We ran PBEsol ΔSCF on r²SCAN+rVV10 geometries on a surface S atom (bonded to H and Zn, and to Al of the adsorbate; donating an H bond to S; level with the adsorbate-free surface's top heavy atom; one of 2 alike) beside the adsorbed product of the step S-H* + AlMe3 → S-AlMe2* + CH4 on zinc-blende ZnS(110) at 1 ML H2S (one per top Zn), a third of it split into SH and H (coverage 0.82 per nm²) (remark: its lab check passed, but had no case like this; the surface is metastable, as it has a lower form; the product may have lower forms) and found that its binding energy Eb of the sulfur 2p3/2 level with respect to the vacuum level of the surface without adsorbates (calibrated to one measured line) is 167.19 eV and its ΔEB(S 2p3/2) relative to the substrate line is 0.71 eV. We ran PBEsol ΔSCF on r²SCAN+rVV10 geometries on an S atom (bonded to C, and to 2 Mo of the surface) of intact adsorbed COS on adsorbate-free Mo(110) (coverage 0.89 per nm²) (remark: its lab check passed, but had no case like this; partly dissociated, with a bond stretched by over 18%; at best metastable, as a reacted form is lower) and found that its S 2p3/2 core-level binding energy relative to EF (calibrated against one experimental peak) is 162.08 eV.